Calculations on an O atom (bonded to 1 In and 2 Ga; to 2 In and 2 Ga without the defect; 2.80 Å from the defect) at interstitial H (charge -1; as H on metal; nearest metals In at 1.7 Å, Zn at 1.9 Å, Ga at 2.3 Å, Ga at 2.9 Å and In at 3.3 Å) in amorphous In-Ga-Zn oxide (In:Ga:Zn = 1:3:2) with HSE06 on r²SCAN geometries (remark: such values missed their lab check; a learned potential made the glass; usually not the lowest form at this charge) yield a C_Q (e²qQ/h) of ¹⁷O of 5.66 MHz. Calculations on an O atom (neighbours Ga at 1.86 Å (which has 5 O), Zn at 1.87 Å (4 O), In at 2.05 Å (5 O); 2.51 Å from the defect) at an O vacancy (charge +2; the missing O was bonded to 2 In and 2 Zn; nearest metals Zn at 2.2 Å, Zn at 2.4 Å, In at 2.5 Å, In at 2.7 Å and Ga at 2.9 Å) in amorphous indium gallium zinc oxide with an atomic ratio of In:Ga:Zn = 2:1:1 (1 eV broadening, energy scale calibrated to ZnO's measured peak) with LAK with a full core hole on r²SCAN geometries (remark: not checked against measurements; a learned potential made the glass; includes a lasting rearrangement of the glass) yield an O K-edge XANES peak height (absolute cross section, peak 1 of 5) of 0.81 Mb, an O K-edge absorption cross section at the 2nd of 5 peaks of 0.86 Mb, an oxygen K-edge X-ray absorption cross section at peak 3 of 5 of 0.55 Mb, a σ_peak (O K-edge, peak 4 of 5) of 0.55 Mb and a σ_peak (O K-edge, peak 5 of 5) of 0.52 Mb. Calculations on tetragonal (P42/nmc) HfO2 with Si on 12.5% of the cation sites, with the dopants filling adjacent cation planes in turn, normal to the polar phase's c axis (stress-free, Hf28Si4O64 cell) with PBEsol (remark: not checked against measurements; the tetragonal cell is distorted, and is tetragonal only on average) yield a tr(ε∞)/3 of 4.94. Calculations on wurtzite-structure GaN with 33.3% of its cation sites occupied by Y ((0001) film at +1% biaxial strain, one quasi-random Ga32Y16N48 cell, uniform polarization reversal through the layered hexagonal structure) with HSE06 on r²SCAN+rVV10 geometries (remark: not checked against measurements) yield an energy barrier to polarisation reversal, ΔEb of 290.1 meV per formula unit. With ωB97X-D3(BJ), we obtain for gaseous SnCl3(OtBu)⁻ (doublet, anion of: (tert-butoxo)trichlorotin) a smallest tin–chlorine internuclear separation (central atom to ligand) of 2.407 Å, a largest Sn–Cl separation between centre and ligand of 2.538 Å, a Sn–O interatomic distance of 1.979 Å, a smallest Cl–Sn–Cl valence angle of 100 °, a θ_max(Cl–Sn–Cl) of 149 ° and a smallest angle subtended at tin by its chlorine and oxygen neighbours of 94 °. With r²SCAN, we obtain for an O atom (bonded to 1 In and 2 Ga; 2.70 Å from the defect) at an O vacancy (charge 0; the missing O was bonded to 3 Ga; nearest metals Ga at 1.5 Å, Ga at 1.6 Å, Ga at 2.2 Å, Ga at 3.5 Å and Ga at 3.9 Å) in amorphous oxide of In and Ga in the atomic ratio 1:5 (remark: not checked against measurements; a learned potential made the glass; with the core hole its sign may differ) an O 1s binding energy shift without final-state effects, relative to the O average in the defect-free film of -0.19 eV and an initial-state chemical shift of the O 1s XPS binding energy from the same atom's defect-free value of -0.13 eV. Calculations on the product complex of the gas-phase ligand exchange SiHCl3 + Al(N(CH3)2)3 → SiCl3N(CH3)2 + AlH(N(CH3)2)2 (singlet) with ωB97X-D3(BJ) yield an Al–H distance (bond formed in the reaction) of 1.59 Å and a MBO of the Al–H bond that forms in the reaction of 1.03. With r²SCAN, we obtain for gallium at the indium position in zinc-blende indium phosphide (neutral) a Ga off-centering distance d_off of 0.00 Å.